{"formula": "monoclinic HfO2", "case": "-1.2% strain applied along the [100] axis", "xc": "DFT-r2SCAN", "energy difference ΔE with respect to the unstrained lattice [meV atom⁻¹]": 1.355, "uniaxial stress σ (positive in tension) [GPa]": -2.906}
{"formula": "SSe2Y2", "sg": "Immm", "case": "under biaxial strain of -1.5% in the (100) plane", "xc": "PET-OMAD-S (machine-learned potential)", "energy difference ΔE with respect to the unstrained lattice [meV atom⁻¹]": 4.821, "average in-plane normal stress (+ tensile, − compressive) [GPa]": -1.952}
{"formula": "SnB2TiO6", "sg": "R-3", "case": "-1.6% biaxial strain in the (11-20) plane", "xc": "MACE-MPA-0 (machine-learned potential)", "energy difference ΔE with respect to the unstrained lattice [meV atom⁻¹]": 3.802, "average in-plane normal stress (+ tensile, − compressive) [GPa]": -3.390}
{"formula": "Al2GaP3", "sg": "I-4m2", "case": "+1.2% strain applied along the [001] axis", "xc": "GFN1-xTB (tight binding)", "energy difference ΔE with respect to the unstrained lattice [meV atom⁻¹]": 0.661, "uniaxial stress σ (positive in tension) [GPa]": 0.818}
{"formula": "BGaP2", "sg": "P3m1", "case": "+1% strain applied along the [1-100] axis", "xc": "PET-OMAD-S (machine-learned potential)", "energy difference ΔE with respect to the unstrained lattice [meV atom⁻¹]": 0.720, "uniaxial stress σ (positive in tension) [GPa]": 1.487}
{"formula": "Na2PdC2", "sg": "P-3m1", "case": "-3.6% uniaxial strain along [0001]", "xc": "DFT (LDA)", "energy difference ΔE with respect to the unstrained lattice [meV atom⁻¹]": 31.33, "uniaxial stress σ (positive in tension) [GPa]": -17.23}
{"formula": "CGeSi2", "sg": "Fmm2", "case": "-2.4% strain applied along the [001] axis", "xc": "MACE-MPA-0 (machine-learned potential)", "energy difference ΔE with respect to the unstrained lattice [meV atom⁻¹]": 2.148, "uniaxial stress σ (positive in tension) [GPa]": -1.793}
{"formula": "In3Al2AsSb4", "sg": "R3m", "case": "-2% biaxial strain in the (10-10) plane", "xc": "DFT-r2SCAN", "energy difference ΔE with respect to the unstrained lattice [meV atom⁻¹]": 7.922, "average in-plane normal stress (+ tensile, − compressive) [GPa]": -2.066}
{"formula": "S3Sb2", "sg": "P2_1/c", "case": "under biaxial strain of -0.8% in the (010) plane", "xc": "rVV10", "energy difference ΔE with respect to the unstrained lattice [meV atom⁻¹]": 0.716, "average in-plane normal stress (+ tensile, − compressive) [GPa]": -0.545}
{"formula": "rhombohedral InSe", "case": "+2.25% shear deformation between [1-100] and [11-20]", "xc": "r²SCAN+D3(BJ)", "energy difference ΔE with respect to the unstrained lattice [meV atom⁻¹]": 1.116, "τ [GPa]": 0.539}
{"formula": "Zn2HfO4", "sg": "C2/m", "case": "+1% biaxial strain in the (010) plane, other dimensions held", "xc": "DFT-PBEsol", "energy difference ΔE with respect to the unstrained lattice [meV atom⁻¹]": 2.431, "average in-plane normal stress (+ tensile, − compressive) [GPa]": 3.052}
{"formula": "2H-SnS2", "sg": "P-3m1", "case": "+1.5% shear strain between [0001] and [11-20]", "xc": "r²SCAN+D3(BJ)", "energy difference ΔE with respect to the unstrained lattice [meV atom⁻¹]": 0.151, "τ [GPa]": 0.140}
{"formula": "F2NiO2", "sg": "P-1", "case": "+2.4% strain along the [010] axis, no transverse cell relaxation", "xc": "r²SCAN+rVV10", "energy difference ΔE with respect to the unstrained lattice [meV atom⁻¹]": 1.999, "uniaxial stress σ (positive in tension) [GPa]": 2.446}
{"formula": "MoO3Y", "sg": "Pnma", "case": "-1.2% strain applied along the [001] axis", "xc": "CHGNet 0.3.0 (machine-learned potential)", "remark": "not the ground state", "energy difference ΔE with respect to the unstrained lattice [meV atom⁻¹]": 0.578, "uniaxial stress σ (positive in tension) [GPa]": -1.178}
{"formula": "HgZnSn2Sb4", "sg": "I-4", "case": "+1.5% shear strain between [110] and [001]", "xc": "DFT-r2SCAN", "energy difference ΔE with respect to the unstrained lattice [meV atom⁻¹]": 0.657, "τ [GPa]": 0.435}
{"formula": "GaInO7Zn4", "sg": "P6_3/mmc", "case": "under biaxial strain of +2.4% in the (0001) plane", "xc": "MACE-MPA-0 (machine-learned potential)", "energy difference ΔE with respect to the unstrained lattice [meV atom⁻¹]": 9.676, "average in-plane normal stress (+ tensile, − compressive) [GPa]": 5.032}